First-principles data

When NNbTa (P31m) is calculated with MACE-MPA-0 (machine-learned potential), the mean atomic volume is 13.7 Å3/atom.
When Pd$_{5}$PtTa$_{4}$ (Cmmm) is calculated with rev-vdW-DF2, the mean atomic volume is 16.0 Å3/atom.